Crystal & Case & Functional & Total energy per atom referenced to zero strain [meV atom⁻¹] & Average of the two in-plane principal stresses (tension taken as positive) [GPa] \\
\hline
CdI2-type silicon disulfide & +3% biaxial strain in the (0001) plane, other dimensions held & MACE-MPA-0+D3(BJ) (machine-learned potential) & 26.62 & 7.080 \\